near-interfacial silicon vacancy in a SiO2/Si0.75Ge0.25 heterostructure ((110) orientation, Si0.75Ge0.25 strained in plane to match silicon), 6.5 Å into Si0.75Ge0.25 from interface 2, local environment 2 Ge + 2 Si | HSE06 hybrid DFT (remark: one site in one model; one charge is only metastable; a nearby site is lower; a lower state of another sort isn't counted; this method missed its lab check) | vertical level above valence band of Si0.75Ge0.25 (charge -1 to -2): 1.10 eV | relaxation energy after the vertical transition (charge -1 to -2): 0.17 eV | vertical level above valence band of Si0.75Ge0.25 (charge -2 to -1): 0.72 eV | relaxation energy after the vertical transition (charge -2 to -1): 0.21 eV | mass-weighted displacement ΔQ between the charge states (-1/-2): 4.1 amu^½ Å
romarchite (tin monoxide), In_{Sn}–F_{O} complex, charge 0, atom: O with 3 Sn at 2.16 to 2.23 Å, 1 In at 2.41 Å and 1 F at 2.70 Å, 2.4 Å from the defect | r2SCAN ΔSCF (remark: such values missed their lab check) | core-level O 1s binding-energy shift (relative to the perfect crystal): -0.20 eV | initial-state part of the O 1s shift (relative to the perfect crystal): -0.18 eV | final-state (screening) part of the O 1s shift (relative to the perfect crystal): -0.02 eV
alpha-quartz germanium dioxide, point defect Ti_{Ge}, global-minimum configuration found for each charge state | HSE06 hybrid DFT (remark: not checked against measurements) | lowest principal value of the elastic dipole (positive if it expands the crystal) (charge 0): 1.4 eV | middle principal value of the elastic dipole (positive if it expands the crystal) (charge 0): 2.4 eV | highest principal value of the elastic dipole (positive if it expands the crystal) (charge 0): 4.1 eV
PtAl2 [Fm-3m], fluorite-type structure, under a constant hydrostatic pressure of 4 GPa | DFT (PBEsol) | lattice constant a: 5.843 Å; vs measured: PtAl2 (cubic, Fm-3m) at ambient pressure: a = 5.922 Å
ligand redistribution MoH(O)2I(g) + SiH4(g) → MoH2(O)2(g) + SiH3I(g) | ωB97M-V//ωB97X-D3(BJ) (remark: not checked against measurements) | reaction enthalpy at 298 K: 67.0 kJ/mol | Gibbs energy of reaction at 100 °C and 1 bar: 64.4 kJ/mol | Gibbs energy of reaction at 200 °C and 1 bar: 63.6 kJ/mol | Gibbs energy of reaction at 300 °C and 1 bar: 62.9 kJ/mol | Gibbs energy of reaction at 400 °C and 1 bar: 62.1 kJ/mol
Zn2SnO4 (P4122) with Mo on 3.12% of the Zn sites (7.7×10²⁰ cm⁻³), periodic array of neutral dopants, site beside 6 O, at the undoped r2SCAN lattice, no spin-orbit coupling | LAK on r2SCAN geometries (remark: the same calculation in HSE06 missed its lab check) | computed change in the band gap on doping (between the host-like band edges): 0.022 eV
free-standing 2H-WS2 monolayer containing Se_S next to V_S in the opposite S sublayer | rev-vdW-DF2 (remark: not checked against measurements) | binding energy (positive if they attract) (between neutral defects): -0.05 eV
anatase TiO2(001) with a terminal hydroxyl coverage of 4.7 OH/nm², reaction O-H* + Sn(NMe2)4 → O-Sn(NMe2)3* + HNMe2 (first ligand exchange), 1.28 nm² supercell | ωB97M-V//r2SCAN+rVV10 (remark: r2SCAN+rVV10 missed its lab check on barriers; a barrierless path may exist; a higher saddle may lie on the way; other bonds change too; the saddle covers only a later part of the step; the saddle covers only part of the step) | reverse barrier (from the adsorbed products): 0.69 eV
ordered Hf0.5Zr0.5O2 [Pc], W_{Hf}–Al_{Hf} complex, polar orthorhombic phase, Hf and Zr in alternate (001) planes, charge 0, spin 1/2, about C1 symmetry, nucleus: Hf with 7 O at 2.03 to 2.26 Å, 3.79 Å from the atom with the most spin | r2SCAN on HSE06 geometries (remark: hardly checked against measurements for such a metal; the isotropic part lacks core polarization) | isotropic ¹⁷⁷Hf hyperfine coupling a: 3.28 MHz | axial ¹⁷⁷Hf hyperfine coupling b (A∥ = a + 2b): 0.36 MHz
Si3Ge (P-4m2) with a substitutional Tl concentration of 7.5×10²⁰/cm³ (2.08% of Si lattice sites), ordered-alloy crystal, periodically repeated neutral dopant, C2v site next to 2 Si and 2 Ge, fixed undoped r2SCAN cell, no spin–orbit coupling | r2SCAN meta-GGA (remark: not checked against measurements; another form is close in energy, and other methods may prefer it) | shift on doping of the lowest level into which the valence band edge splits: -0.744 eV | spectral weight of the lowest level into which the valence band edge splits: 7 % | shift on doping of the second-lowest level into which the valence band edge splits: 0.147 eV | spectral weight of the second-lowest level into which the valence band edge splits: 44 % | shift on doping of the third-lowest level into which the valence band edge splits: 0.219 eV | spectral weight of the third-lowest level into which the valence band edge splits: 41 %
diamond(111), with one H on each top C atom, etch step (*C)3CH + H(g) → (*C)2CH2 + *C• (H• breaking the C-C back bond), 0.88 nm² cell | r2SCAN+rVV10 (remark: its k-points omit Γ, so the gap may be too wide) | highest occupied level of the slab (before the step, relative to vacuum): -3.98 eV | lowest unoccupied level of the slab (before the step, relative to vacuum): -0.59 eV
a-InGaO (In:Ga = 1:5), O atom (bonded to 3 Ga; 2.57 Å from the defect) at an O vacancy holding one H (charge -1; as H on metal; the missing O was bonded to 3 Ga; nearest metals Ga at 2.0 Å, Ga at 2.2 Å, Ga at 2.2 Å, Ga at 3.4 Å and In at 3.5 Å) | r2SCAN meta-GGA (remark: not checked against measurements; a learned potential made the glass; it may ionize in a larger cell; metals trap two of the electrons, and in HSE06 such forms are almost never as stable as charge +1; without the cell's charged background, about 0.2 eV higher per unit of positive charge; with the core hole its sign may differ) | initial-state O 1s binding-energy shift (relative to its element's mean in the defect-free film): 0.31 eV | initial-state O 1s binding-energy shift (relative to the same atom without the defect): 0.43 eV